crystal & symmetry & method & calculated energy band gap [eV] \\
\hline
RaNiO3 & P63/mmc & HSE06 & 3.23 \\